LuRhSn [P-62m], r2SCAN structure by LAK + Boltzmann transport with a constant mean free path (remark: the same calculation in r2SCAN missed its lab check) → apparent charge-carrier density from the modulus of the mean Hall constant at 295 K 1.74 ×10²² cm⁻³, Hall mobility per nm of mean free path at 295 K 2.05 cm² V⁻¹ s⁻¹
YNiIn [P-62m], crystal structure from r2SCAN by r²SCAN + Boltzmann transport with a constant mean free path (remark: this method missed its lab check; so anisotropic that a polycrystal's value can lie far from the mean) → apparent charge-carrier density from the modulus of the mean Hall constant at 295 K 2.63 ×10²² cm⁻³, Hall mobility per nm of mean free path at 295 K 1.72 cm² V⁻¹ s⁻¹
Pt2CuIn [P4/mmm], crystal structure from r2SCAN by r²SCAN + Boltzmann transport with a constant mean free path (remark: this method missed its lab check) → apparent charge-carrier density from the modulus of the mean Hall constant at 295 K 1.68 ×10²² cm⁻³, Hall mobility per nm of mean free path at 295 K 2.44 cm² V⁻¹ s⁻¹
Sr2N [R-3m], r2SCAN structure by PBEsol + Boltzmann transport with a constant mean free path (remark: the same calculation in r2SCAN missed its lab check; without dispersion, so weakly bound layers or chains may lie too far apart; so anisotropic that a polycrystal's value can lie far from the mean) → apparent charge-carrier density from the modulus of the mean Hall constant at 295 K 1.57 ×10²² cm⁻³, Hall mobility per nm of mean free path at 295 K 1.08 cm² V⁻¹ s⁻¹
half-Heusler ZrNiBi, crystal structure from r2SCAN by r²SCAN + spin-orbit coupling + Boltzmann transport with a constant mean free path (remark: the same calculation in r2SCAN missed its lab check) → apparent charge-carrier density from the modulus of the mean Hall constant at 295 K 2.78 ×10²² cm⁻³, Hall mobility per nm of mean free path at 295 K 1.59 cm² V⁻¹ s⁻¹
YAlGe [Cmcm], r2SCAN structure, axes a < c < b by r²SCAN + Boltzmann transport with a constant mean free path (remark: this method missed its lab check; so anisotropic that a polycrystal's value can lie far from the mean) → apparent charge-carrier density from the modulus of the mean Hall constant at 295 K 1.55 ×10²² cm⁻³, Hall mobility per nm of mean free path at 295 K 1.93 cm² V⁻¹ s⁻¹
ScRe2O6 [P21/c], crystal structure from r²SCAN, cell edges b, c, a in order of increasing length by PBEsol + Boltzmann transport with a constant mean free path (remark: the same calculation in r2SCAN missed its lab check; so anisotropic that a polycrystal's value can lie far from the mean) → apparent charge-carrier density from the modulus of the mean Hall constant at 295 K 1.50 ×10²² cm⁻³, Hall mobility per nm of mean free path at 295 K 1.54 cm² V⁻¹ s⁻¹
Sc5Pd4Si6 [Immm], relaxed using the r2SCAN functional, a the shortest axis and c the longest by r²SCAN + spin-orbit coupling + Boltzmann transport with a constant mean free path (remark: the same calculation in r2SCAN missed its lab check; so anisotropic that a polycrystal's value can lie far from the mean) → apparent charge-carrier density from the modulus of the mean Hall constant at 295 K 1.59 ×10²² cm⁻³, Hall mobility per nm of mean free path at 295 K 1.06 cm² V⁻¹ s⁻¹
CuSe [Cmcm], relaxed using the r2SCAN functional, a the shortest axis and c the longest by r²SCAN + spin-orbit coupling + Boltzmann transport with a constant mean free path (remark: the same calculation in r2SCAN missed its lab check; so anisotropic that a polycrystal's value can lie far from the mean) → apparent charge-carrier density from the modulus of the mean Hall constant at 295 K 1.09 ×10²² cm⁻³, Hall mobility per nm of mean free path at 295 K 2.34 cm² V⁻¹ s⁻¹
Ag3BO3 [R32], crystal structure from r2SCAN by LAK + Boltzmann transport with a constant mean free path (remark: the same calculation in r2SCAN missed its lab check; its Fermi surface is small, so slight doping could change this greatly; the lattice has imaginary phonons at 295 K in one or more functionals) → apparent charge-carrier density from the modulus of the mean Hall constant at 295 K 0.201 ×10²² cm⁻³, Hall mobility per nm of mean free path at 295 K 1.85 cm² V⁻¹ s⁻¹
ZrBe2 [P6/mmm], crystal structure from r2SCAN by r²SCAN + spin-orbit coupling + Boltzmann transport with a constant mean free path (remark: the same calculation in r2SCAN missed its lab check; the lattice has imaginary phonons at 295 K in one or more functionals) → apparent charge-carrier density from the modulus of the mean Hall constant at 295 K 4.32 ×10²² cm⁻³, Hall mobility per nm of mean free path at 295 K 1.48 cm² V⁻¹ s⁻¹
GaNb4S8 [F-43m], crystal structure from r2SCAN by r²SCAN + spin-orbit coupling + Boltzmann transport with a constant mean free path (remark: the same calculation in r2SCAN missed its lab check) → apparent charge-carrier density from the modulus of the mean Hall constant at 295 K 0.636 ×10²² cm⁻³, Hall mobility per nm of mean free path at 295 K 2.21 cm² V⁻¹ s⁻¹
Pd5SnSi [P4/mmm], crystal structure from r2SCAN by LAK + Boltzmann transport with a constant mean free path (remark: the same calculation in r2SCAN missed its lab check) → apparent charge-carrier density from the modulus of the mean Hall constant at 295 K 1.64 ×10²² cm⁻³, Hall mobility per nm of mean free path at 295 K 1.44 cm² V⁻¹ s⁻¹
Au2TiAl [Fm-3m], r2SCAN structure by LAK + Boltzmann transport with a constant mean free path (remark: the same calculation in r2SCAN missed its lab check; the lattice has imaginary phonons at 295 K in one or more functionals) → apparent charge-carrier density from the modulus of the mean Hall constant at 295 K 1.62 ×10²² cm⁻³, Hall mobility per nm of mean free path at 295 K 2.88 cm² V⁻¹ s⁻¹
Rh2As [Fm-3m], crystal structure from r2SCAN by LAK + Boltzmann transport with a constant mean free path (remark: the same calculation in r2SCAN missed its lab check) → apparent charge-carrier density from the modulus of the mean Hall constant at 295 K 2.26 ×10²² cm⁻³, Hall mobility per nm of mean free path at 295 K 2.67 cm² V⁻¹ s⁻¹
Heusler Cu2ZrAl [Fm-3m], crystal structure from r2SCAN by r²SCAN + Boltzmann transport with a constant mean free path (remark: this method missed its lab check) → apparent charge-carrier density from the modulus of the mean Hall constant at 295 K 3.09 ×10²² cm⁻³, Hall mobility per nm of mean free path at 295 K 1.64 cm² V⁻¹ s⁻¹
BaNi12B6 [R-3m], crystal structure from r2SCAN by LAK + Boltzmann transport with a constant mean free path (remark: the same calculation in r2SCAN missed its lab check) → apparent charge-carrier density from the modulus of the mean Hall constant at 295 K 7.17 ×10²² cm⁻³, Hall mobility per nm of mean free path at 295 K 0.552 cm² V⁻¹ s⁻¹
Mg3Au [P63/mmc], crystal structure from r2SCAN by r²SCAN + spin-orbit coupling + Boltzmann transport with a constant mean free path (remark: the same calculation in r2SCAN missed its lab check) → apparent charge-carrier density from the modulus of the mean Hall constant at 295 K 2.37 ×10²² cm⁻³, Hall mobility per nm of mean free path at 295 K 1.66 cm² V⁻¹ s⁻¹
KAu3Sn3 [Pmmn], r2SCAN structure, axes a < b < c by PBEsol + Boltzmann transport with a constant mean free path (remark: the same calculation in r2SCAN missed its lab check) → apparent charge-carrier density from the modulus of the mean Hall constant at 295 K 8.43 ×10²² cm⁻³, Hall mobility per nm of mean free path at 295 K 0.359 cm² V⁻¹ s⁻¹
CoAs2 [Pnnm], relaxed using the r2SCAN functional, c the shortest axis and b the longest by LAK + Boltzmann transport with a constant mean free path (remark: the same calculation in r2SCAN missed its lab check; so anisotropic that a polycrystal's value can lie far from the mean) → apparent charge-carrier density from the modulus of the mean Hall constant at 295 K 8.02 ×10²² cm⁻³, Hall mobility per nm of mean free path at 295 K 0.329 cm² V⁻¹ s⁻¹
BaRu3Sn6 [Cmcm], relaxed using the r2SCAN functional, c the shortest axis and b the longest by LAK + Boltzmann transport with a constant mean free path (remark: the same calculation in r2SCAN missed its lab check; so anisotropic that a polycrystal's value can lie far from the mean) → apparent charge-carrier density from the modulus of the mean Hall constant at 295 K 0.926 ×10²² cm⁻³, Hall mobility per nm of mean free path at 295 K 1.83 cm² V⁻¹ s⁻¹
ScRuP [P-62m], crystal structure from r2SCAN by LAK + Boltzmann transport with a constant mean free path (remark: the same calculation in r2SCAN missed its lab check; so anisotropic that a polycrystal's value can lie far from the mean) → apparent charge-carrier density from the modulus of the mean Hall constant at 295 K 0.364 ×10²² cm⁻³
NaAlGe [P4/nmm], r2SCAN structure by PBEsol + Boltzmann transport with a constant mean free path (remark: the same calculation in r2SCAN missed its lab check; so anisotropic that a polycrystal's value can lie far from the mean) → apparent charge-carrier density from the modulus of the mean Hall constant at 295 K 0.0855 ×10²² cm⁻³, Hall mobility per nm of mean free path at 295 K 11.9 cm² V⁻¹ s⁻¹
Ti3AlC2 MAX phase, crystal structure from r2SCAN by PBEsol + Boltzmann transport with a constant mean free path (remark: the same calculation in r2SCAN missed its lab check; so anisotropic that a polycrystal's value can lie far from the mean) → apparent charge-carrier density from the modulus of the mean Hall constant at 295 K 1.09 ×10²² cm⁻³, Hall mobility per nm of mean free path at 295 K 2.92 cm² V⁻¹ s⁻¹